DFT results

Calculations on Mg2CdZnTe4 [P3m1] with DFT (PBEsol) yield a lowest optical phonon at the zone centre (negative if imaginary) of 24.84 cm⁻¹. Calculations on HfZr [R-3m] with DFT (PBE) yield a lowest optical phonon at the zone centre (negative if imaginary) of 64.09 cm⁻¹. Calculations on HfSiO4 [Cmmm] with DFT (PBEsol) yield a lowest optical phonon at the zone centre (negative if imaginary) of 141.8 cm⁻¹, a mean electronic relative permittivity of 4.320 and a long-wavelength refractive index (mean over directions) of 2.079. Experiment gives HfSiO4 (phase not stated) an electronic permittivity of 3.8. With PET-OMat-S (machine-learned potential), we obtain for GaAlN2 [P3m1] (+2% biaxial strain in the (0001) plane) a lowest optical phonon at the zone centre (negative if imaginary) of 187.3 cm⁻¹. With DFT (PBE), we obtain for YPbPS [P4/mmm] (-4.5% biaxial strain in the (001) plane) a lowest optical phonon at the zone centre (negative if imaginary) of 61.06 cm⁻¹. With SevenNet-l3i5 (machine-learned potential), we obtain for HfSi5C5Sn [P3m1] a lowest optical phonon at the zone centre (negative if imaginary) of 16.93 cm⁻¹. Calculations on Pb2HfTiO6 [I4mm] (at 2.5 GPa) with DFT (PBEsol) yield a lowest optical phonon at the zone centre (negative if imaginary) of -43.83 cm⁻¹, a mean electronic relative permittivity of 6.952, a long-wavelength refractive index (mean over directions) of 2.637 and a birefringence (extraordinary less ordinary index) of -0.055. Calculations on AlB2-type TaB2 [P6/mmm] (-0.75% biaxial strain in the (0001) plane) with PET-OMat-S (machine-learned potential) yield a lowest optical phonon at the zone centre (negative if imaginary) of 391.4 cm⁻¹.